First-principles data

Compound, Space group, Case, Method, Result
InTe7S16, R-3m, -, HSE06+D3, ρ_calc 4.59 g cm⁻³; formation energy ΔEcp relative to the most competing phases 151 meV/atom
La10Sb3Te3, P-62m, neutral Te vacancy, r2SCAN+rVV10, change in total cell magnetization due to one vacancy 0.00 Bohr magnetons